PtBiSb [R3] (-1.5% (0001) biaxial strain) was studied in LDA, where its DOS near E_F (about ±0.4 eV) equals 0.285 states/eV per atom.
CuSnF₆ [R3̄] (uniaxially strained by -2% along [0001]) was studied in PBE, where its net spin moment equals 0.12 μ_B/atom.
A freestanding sheet of WMoS₃Se (-0.8% in-plane uniaxial strain perpendicular to the shortest lattice vector) was studied in r2SCAN (remark: doubtful), where its electron affinity (EA) equals 4.25 eV.
Within r2SCAN, Zn₅SeTe₄ [Imm2] (+2.25% (001) biaxial strain) is found to have a computed band gap E_g of 1.51 eV.
Within r²SCAN+D3(BJ), LiO₈ [C2/m] (+1% (001) biaxial strain) is found to have a DOS near E_F (about ±0.2 eV) of 0.375 states/eV per atom.
A freestanding sheet of Hf₂Zr₃S₁₀ (biaxial in-plane strain ε = +2.4%) was studied in r2SCAN, where its VBM depth below vacuum equals 6.93 eV.
TaNb₃ [Fm3̄m] was studied in PET-OMat-S (machine-learned potential), where its Voigt–Reuss–Hill shear modulus equals 10.82 GPa, its aggregate Young's modulus Y (VRH) equals 31.80 GPa, its second-order elastic constant C11 equals 221.1 GPa, its second-order elastic constant C12 equals 147.7 GPa, its second-order elastic constant C44 equals 3.21 GPa and its polycrystalline Poisson's ratio ν (Hill average) equals 0.469.
La₂MnAlO₆ [P4/mmm] was studied in PBE, where its net spin moment equals 0.33 μ_B/atom.
Within PET-OMat-S (machine-learned potential), Ba₄GeBr₄ [P4̄3m] is found to have a ΔE_f of -1.58 eV atom⁻¹.
WMoS₂Se₂ [P3m1] (under biaxial strain of +1% in the (0001) plane, other dimensions fixed) was studied in PBE+D3(BJ), where its mean nearest-neighbour distance equals 2.454 Å, its shortest bond length from S to its first coordination sphere equals 2.412 Å and its d_max from S to its first coordination shell equals 2.419 Å.
Within SevenNet-0 (machine-learned potential), TiCrCo2Sb2 [R3m] is found to have a ΔE_f of -0.32 eV atom⁻¹.
Within PET-MAD-S 1.6 (machine-learned potential), Li₂O (lithia) [Fm3̄m] (+3.6% (110) biaxial strain) is found to have an E_strain of 13.10 meV/atom and an average in-plane stress (tensile positive) of 6.785 GPa.